DFT results

compound	case	theory	distance between Se and its nearest neighbor In in the 0 charge state [Å]	Se dopant offset from the lattice site at q = 0 [Å]
c-indium sesquioxide	Se_O center	HSE06	2.41	0.29